Q: What does HSE06 give for a substitutional Cu impurity at the Y site in cubic Y2O3 in Ia-3, no. 206 (on the Y site with 6 O neighbours at a mean 2.28 Å, net spin 2 μB at charge +2 and 1 μB at charge +1) (remark: the same atoms are lower as another defect; from an extrapolated curve; such values missed their lab check)?
A: The relaxation energy (charge +2, from the geometry of charge +1) is 1.06 eV and the Huang Rhys factor (charge +2, from the geometry of charge +1) is 27.